Simulation summary

sodium hexachlorotitanate(IV) (#164) (temperature: 300) was studied in r²SCAN+U+rVV10, where its c-axis lattice thermal conductivity at room temperature from the Boltzmann transport equation with r2SCAN+U equals 0.89 W/m-K. Within HSE06, Be2K2Si3O9 (#14) is found to have a calculated VBM–CBM gap of 6.67 eV.